{"compound": "polar orthorhombic (Pca21) HfO2 with Y on 6.25% of the cation sites and Nb on 6.25% of the cation sites", "system": "(001) film at -2% biaxial strain, one quasi-random Hf28Y2Nb2O64 cell, uniform polarization reversal with the polar and spacer layers swapping roles", "method": "HSE06 on r2SCAN+rVV10 geometries", "calculated bandgap energy (at the transition state) [eV]": 4.71}